DFT results

At the r²SCAN-L level, Hf3NbN4 (P-6m2) shows a mean density of states in a window of roughly ±0.2 eV centred on E_F of 0.359 states/eV per atom.
At the MACE-MPA-0 (machine-learned potential) level, Ge2BiInTe5 (Cm) (remark: without LO-TO splitting) shows a highest Γ-point phonon frequency of 157 1/cm.
According to HSEsol, Mg2Hg2Se3Te (P3m1) has a computed VBM–CBM gap of 0.80 eV.
At the TPSS level, CdScAsSe (R3m) shows a formation energy of -0.78 eV/atom.
According to HSE06, Ta2VCrCo2 (C2/m) has a lowest zone-center optical phonon frequency (negative if imaginary) of 104.1 1/cm.
According to rVV10, Li2SnBr6 (R-3) (under 4 GPa pressure) has a lowest zone-center optical phonon frequency (negative if imaginary) of 83.38 1/cm.
According to mBEEF, Pb2CdS2Se (Cm) (+3% biaxial strain parallel to (001)) has a cell volume per atom of 29.5 Å³/atom.
According to PET-OMat-S (machine-learned potential), CrB-type ZrSi (uniaxial strain ∥ [010]: +2.4%) has a ΔE vs. the undeformed cell of 8.722 meV atom⁻¹ and an applied uniaxial stress (σ > 0 for tension) of 6.413 GPa.